Calculated properties

We ran r2SCAN+rVV10 on 1T-tantalum carbosulfide and found that its real permittivity ε′ at 633 nm is 6.3 and its ε_2 at 633 nm is 2.5.
We ran r2SCAN+rVV10 on Pd3IrSe8 [R-3m] and found that its real permittivity ε′ at 633 nm is 3.1 and its ε_2 at 633 nm is 19.
When HfTi2Ru [Immm] is calculated with DFT-r2SCAN, the real permittivity ε′ at 633 nm is 4.1 and the ε_2 at 633 nm is 28.
When Cs2OsP2 [Ibam] is calculated with r2SCAN+rVV10, the real permittivity ε′ at 633 nm is 7.1 and the ε_2 at 633 nm is 1.8.
When ScZr2 [C2/m] is calculated with DFT-r2SCAN, the real permittivity ε′ at 633 nm is -2.0 and the ε_2 at 633 nm is 28.
We ran r2SCAN+rVV10 on Ba2Pt3AgBi4 [P-4m2] and found that its real permittivity ε′ at 633 nm is 0.46 and its ε_2 at 633 nm is 10.
When W2CoRh [I4/mmm] is calculated with DFT-r2SCAN, the real permittivity ε′ at 633 nm is -2.8 and the ε_2 at 633 nm is 38.
When Y5TiN6 [C2/m] is calculated with DFT-r2SCAN, the real permittivity ε′ at 633 nm is 6.5 and the ε_2 at 633 nm is 1.6.
We ran DFT-r2SCAN on BaMg2Au3 [Cmcm] and found that its real permittivity ε′ at 633 nm is -9.5 and its ε_2 at 633 nm is 14.
We ran DFT-r2SCAN on Zr2NiRu [P4/mmm] and found that its real permittivity ε′ at 633 nm is 2.0 and its ε_2 at 633 nm is 18.
When CuAu3Al2 [Imma] is calculated with DFT-r2SCAN, the real permittivity ε′ at 633 nm is -14 and the ε_2 at 633 nm is 21.
We ran DFT-r2SCAN on Ag3InSn2 [Cmcm] and found that its real permittivity ε′ at 633 nm is -23 and its ε_2 at 633 nm is 20.
We ran DFT-r2SCAN on SrCaMg2Au4 [R-3m] and found that its real permittivity ε′ at 633 nm is -7.8 and its ε_2 at 633 nm is 9.9.
We ran DFT-r2SCAN on dhcp La [P63/mmc] and found that its real permittivity ε′ at 633 nm is -18 and its ε_2 at 633 nm is 24.
When C14 W2Co3Si is calculated with DFT-r2SCAN, the real permittivity ε′ at 633 nm is 3.4 and the ε_2 at 633 nm is 26.
We ran DFT-r2SCAN on Ca2Cu4AuGe3 [P-4m2] and found that its real permittivity ε′ at 633 nm is -11 and its ε_2 at 633 nm is 12.
We ran DFT-r2SCAN on CaAu2In4 [Cmmm] and found that its real permittivity ε′ at 633 nm is -25 and its ε_2 at 633 nm is 25.
When LaZrAsO [P4/nmm] is calculated with DFT-r2SCAN, the real permittivity ε′ at 633 nm is 9.3 and the ε_2 at 633 nm is 3.3.
We ran DFT-r2SCAN on HfCoNiZn [F-43m] and found that its real permittivity ε′ at 633 nm is 1.8 and its ε_2 at 633 nm is 21.
When Ba2CaPd3Sb4 [P-4m2] is calculated with r2SCAN+rVV10, the real permittivity ε′ at 633 nm is 2.3 and the ε_2 at 633 nm is 6.7.
We ran r2SCAN+rVV10 on Ag2GeSbTe4 [P2/m] and found that its real permittivity ε′ at 633 nm is 21 and its ε_2 at 633 nm is 35.
We ran DFT-r2SCAN on Pd5ZnSi [P4/mmm] and found that its real permittivity ε′ at 633 nm is -4.4 and its ε_2 at 633 nm is 21.
We ran DFT-r2SCAN on LaNi2RuGa4 [R-3m] and found that its real permittivity ε′ at 633 nm is 0.55 and its ε_2 at 633 nm is 17.
When Mg3ZrPd12 [P4/mmm] is calculated with DFT-r2SCAN, the real permittivity ε′ at 633 nm is 2.1 and the ε_2 at 633 nm is 26.
We ran DFT-r2SCAN on La2Mg6Sn3 [P-62m] and found that its real permittivity ε′ at 633 nm is -6.4 and its ε_2 at 633 nm is 31.
When Ca5Mg4Rh4 [I4/m] is calculated with DFT-r2SCAN, the real permittivity ε′ at 633 nm is -6.1 and the ε_2 at 633 nm is 17.
We ran DFT-r2SCAN on La2RhPd3Sb4 [P-4m2] and found that its real permittivity ε′ at 633 nm is 0.77 and its ε_2 at 633 nm is 17.
We ran DFT-r2SCAN on BaAgAl2Sn [I4mm] and found that its real permittivity ε′ at 633 nm is 8.3 and its ε_2 at 633 nm is 29.
When Pd4CuAg4 [I4/mmm] is calculated with DFT-r2SCAN, the real permittivity ε′ at 633 nm is -7.1 and the ε_2 at 633 nm is 15.
We ran DFT-r2SCAN on Ba3ZnSi3 [Imm2] and found that its real permittivity ε′ at 633 nm is 6.6 and its ε_2 at 633 nm is 11.
When UPSe [P4/nmm] is calculated with DFT-r2SCAN, the real permittivity ε′ at 633 nm is 2.7 and the ε_2 at 633 nm is 6.3.
When MgZn [Cmcm] is calculated with DFT-r2SCAN, the real permittivity ε′ at 633 nm is -26 and the ε_2 at 633 nm is 32.